DFT results

| Formula | Case | Theory | Remark | Result |
|---|---|---|---|---|
| unsupported (001) nanosheet comprising 6 cationic layers of orthorhombic Pca21-Hf₀.₅Zr₀.₅O₂ | polar axis c, Hf and Zr in alternate planes, 1×2 cell, with 2 × (OH⁻ added on the positive face and H⁺ added on the negative face), doped with 2 Ga for Hf and 1 O vacancy per 53 Å² cell, dopants in the outermost cation layer at the polarization's positive face | PBEsol on r²SCAN+rVV10 geometries | not checked against measurements; sensitive to the arrangement of H | Δ[E_vac(+P face) − E_vac(−P face)] on doping 0.06 eV |
| a free-standing (001) film of 6 cation layers cut from polar orthorhombic (Pca21) Hf0.5Zr0.5O2 | polar axis c, Hf and Zr in alternate planes, 1×2 cell, with 2 × (OH⁻ added on the positive face and H⁺ added on the negative face), doped with 2 Dy for Hf and 1 O vacancy per 53 Å² cell, dopants in the outermost cation layer at the polarization's negative face | PBEsol on r²SCAN+rVV10 geometries | not checked against measurements; includes a lasting rearrangement of the host; sensitive to the arrangement of H | Δ[E_vac(+P face) − E_vac(−P face)] on doping -0.75 eV |
| unsupported (100) nanosheet comprising 6 cationic layers of orthorhombic Pca21-Hf₀.₅Zr₀.₅O₂ | polar axis c, Hf and Zr in alternate planes, 1×2 cell, bare, doped with 1 Y for Hf and 1 interstitial H per 51 Å² cell, dopants in the middle layers | LDA on r²SCAN+rVV10 geometries | not checked against measurements; the doped film is only metastable; its sign can depend on which middle layer the dopants took | vacuum-level offset relative to its undoped value (high-E_vac face minus low-E_vac face, labelled prior to doping) -0.31 eV |
| unsupported (001) nanosheet comprising 6 cationic layers of orthorhombic Pca21-ZrO₂ | polar axis c, 1×2 cell, with 2 × (OH⁻ added on the positive face and H⁺ added on the negative face), doped with 2 Gd for Zr and 1 O vacancy per 53 Å² cell, dopants in the outermost cation layer at the polarization's positive face | r²SCAN+rVV10 | not checked against measurements; includes a lasting rearrangement of the host; sensitive to the arrangement of H | Δ[E_vac(+P face) − E_vac(−P face)] on doping 0.10 eV |
| substrate-free Hf₀.₅Zr₀.₅O₂ film 6 cation layers thick, cut parallel to the (101) plane of the tetragonal P42/nmc crystal | indexed on a 3.6 × 3.6 × 5.2 Å cell, Hf and Zr in alternate planes, with 2 H2O taken up on each face, doped with 1 Ge for Hf per 45 Å² cell, dopants in the middle layers | r²SCAN on r²SCAN+rVV10 geometries | not checked against measurements; sensitive to the arrangement of H; its sign can depend on which middle layer the dopants took | vacuum-level offset relative to its undoped value (high-E_vac face minus low-E_vac face, labelled prior to doping) -0.09 eV |
| unsupported (010) nanosheet comprising 6 cationic layers of orthorhombic Pca21-HfO₂ | polar axis c, 2×1 cell, bare, doped with 2 Gd for Hf and 1 O vacancy per 53 Å² cell, dopants in the middle layers | LDA on r²SCAN+rVV10 geometries | not checked against measurements; includes the doped film's leaving its phase; its sign can depend on which middle layer the dopants took | vacuum-level offset relative to its undoped value (high-E_vac face minus low-E_vac face, labelled prior to doping) -0.32 eV |
| a free-standing (001) film of 6 cation layers cut from polar orthorhombic (Pca21) ZrO2 | polar axis c, 1×2 cell, with 2 × (OH⁻ added on the positive face and H⁺ added on the negative face), doped with 1 Mg for Zr and 1 O vacancy per 53 Å² cell, dopants in the outermost cation layer at the polarization's positive face | r²SCAN on r²SCAN+rVV10 geometries | not checked against measurements; the doped film is only metastable; includes a lasting rearrangement of the host; sensitive to the arrangement of H | Δ[E_vac(+P face) − E_vac(−P face)] on doping -0.23 eV |
| substrate-free Hf₀.₅Zr₀.₅O₂ film 6 cation layers thick, cut parallel to the (101) plane of the tetragonal P42/nmc crystal | indexed on a 3.6 × 3.6 × 5.2 Å cell, Hf and Zr in alternate planes, with 2 H2O taken up on each face, doped with 2 Gd for Hf and 1 O vacancy per 45 Å² cell, dopants in the second cation layer at the face with the higher vacuum level before doping | LDA on r²SCAN+rVV10 geometries | not checked against measurements; includes a lasting rearrangement of the host; includes a move of the O vacancy to the surface; sensitive to the arrangement of H | vacuum-level offset relative to its undoped value (high-E_vac face minus low-E_vac face, labelled prior to doping) -1.54 eV |
| a free-standing (001) film of 6 cation layers cut from polar orthorhombic (Pca21) ZrO2 | polar axis c, 1×2 cell, with 2 × (OH⁻ added on the positive face and H⁺ added on the negative face), doped with 1 N for O and 1 F for O per 53 Å² cell, dopants in the outermost cation layer at the polarization's positive face | r²SCAN+rVV10 | not checked against measurements; includes a lasting rearrangement of the host; sensitive to the arrangement of H | Δ[E_vac(+P face) − E_vac(−P face)] on doping -0.50 eV |
| unsupported (001) nanosheet comprising 6 cationic layers of orthorhombic Pca21-ZrO₂ | polar axis c, 1×2 cell, with 2 × (OH⁻ added on the positive face and H⁺ added on the negative face), doped with 1 Ba for Zr and 1 O vacancy per 53 Å² cell, dopants in the middle layers | PBEsol on r²SCAN+rVV10 geometries | not checked against measurements; sensitive to the arrangement of H; its sign can depend on which middle layer the dopants took | Δ[E_vac(+P face) − E_vac(−P face)] on doping -0.27 eV |
| unsupported (001) nanosheet comprising 6 cationic layers of orthorhombic Pca21-ZrO₂ | polar axis c, 1×2 cell, with 2 × (OH⁻ added on the positive face and H⁺ added on the negative face), doped with 1 Al for Zr and 1 F for O per 53 Å² cell, dopants in the outermost cation layer at the polarization's positive face | r²SCAN+rVV10 | not checked against measurements; sensitive to the arrangement of H | Δ[E_vac(+P face) − E_vac(−P face)] on doping -0.09 eV |
| unsupported w-ZnO(0001) film (P6_3mc, 7 cation layers) | 2×2 cell, with 2 × (OH⁻ added on the positive face and H⁺ added on the negative face), doped with 1 Mg for Zn per 36 Å² cell, dopants in the outermost cation layer at the polarization's positive face | PBEsol on r²SCAN+rVV10 geometries | not checked against measurements; sensitive to the arrangement of H | Δ[E_vac(+P face) − E_vac(−P face)] on doping -0.13 eV |
| unsupported w-AlN(0001) film (P6_3mc, 7 cation layers) | 2×2 cell, with 3 × (OH⁻ added on the positive face and H⁺ added on the negative face), doped with 1 Lu for Al per 33 Å² cell, dopants in the outermost cation layer at the polarization's positive face | PBEsol on r²SCAN+rVV10 geometries | not checked against measurements; includes a lasting rearrangement of the host; sensitive to the arrangement of H | Δ[E_vac(+P face) − E_vac(−P face)] on doping -0.20 eV |